Task: estimate the HSE06 ΔSCF on r2SCAN+rVV10 geometries result for a Sn atom (bonded to 4 Cl, and to O of the surface) of intact adsorbed SnCl4 on α-cristobalite SiO2(101) with 2.4 OSiMe3 and 2.4 OH per nm² (coverage 0.61 per nm²) (remark: not checked against measurements; one of several forms of this termination; less sure, as electrons probably drifted into a level that the hole pulls down).
Answer: core-level Sn 3d5/2 binding-energy shift (relative to Sn bonded to 4 Cl in gaseous SnCl4) -1.73 eV

Q: What does r2SCAN ΔSCF on r2SCAN+rVV10 geometries give for a Sn atom (in I3Sn; bonded to 3 I, and to 2 O of the surface) of the adsorbed product of the step O-H* + SnI4 → O-SnI3* + HI on hydroxylated wz-ZnO(0001) (5.6 μ-OH nm⁻²) (coverage 0.92 per nm²) (remark: not checked against measurements; the slab has an unscreened polarization field; the product may have lower forms; less sure, as electrons probably drifted into a level that the hole pulls down)?
A: The core-level Sn 3d5/2 binding-energy shift (relative to Sn bonded to 4 I in gaseous SnI4) is -3.48 eV and the final-state (screening) part of the Sn 3d5/2 shift (relative to Sn bonded to 4 I in gaseous SnI4) is -0.96 eV.